When CaMoO₄ (space group I4₁/amd) (300 K) is calculated with DFT-r2SCAN, the frequency below which phonons contribute 50% of κL is 60 cm^-1 and the frequency below which phonons contribute 90% of κL is 223 cm^-1.
We ran r²SCAN+rVV10 on Rb₄La₃CeSe₈ (space group R-3m) (300 K) and found that its frequency below which phonons contribute 50% of κL is 50 cm^-1 and its frequency below which phonons contribute 90% of κL is 101 cm^-1.
When AgGaSiSe₄ (space group I-4) (300 K) is calculated with r²SCAN+rVV10, the frequency below which phonons contribute 50% of κL is 26 cm^-1 and the frequency below which phonons contribute 90% of κL is 68 cm^-1.
When ThWO₄(TeO₃) (space group P2₁/c) (300 K) is calculated with DFT-r2SCAN, the frequency below which phonons contribute 50% of κL is 56 cm^-1 and the frequency below which phonons contribute 90% of κL is 347 cm^-1.